Calculations on LiMnWCl6 (space group R3, rhombohedral) with r2SCAN+U yield a formation energy from the elements of -1.49 eV per atom. Calculations on Rb2Fe3Te4 (space group Ibam, orthorhombic) with r2SCAN+rVV10 yield a formation energy from the elements of -0.53 eV per atom. Calculations on Rb2MgNiCl6 (space group P-3m1, trigonal) with r2SCAN+rVV10 yield a formation energy from the elements of -1.97 eV per atom. Calculations on Ba2Mg14Al3 (space group R-3m, rhombohedral) with r2SCAN yield a formation energy from the elements of -0.10 eV per atom. Calculations on ZnCo4O5 (space group I-4) with PBE+U yield a formation energy from the elements of -1.33 eV per atom. With PBE, we obtain for Cs2AuSb (space group Cmcm) a formation energy from the elements of -0.52 eV per atom. With r2SCAN+rVV10, we obtain for Y2ThGeSe3 (space group Cc, monoclinic) a formation energy from the elements of -1.77 eV per atom. With r2SCAN, we obtain for Sc5Rh2Cd5 (space group F-43m, cubic) (treated as non-magnetic) a formation energy from the elements of -0.48 eV per atom.